Task: estimate the GGA-PBEsol result for a PuOBr(100) slab [P4/nmm] (d<sub>slab</sub> = 10.1 Å) (remark: doubtful).
Answer: work function 3.4 eV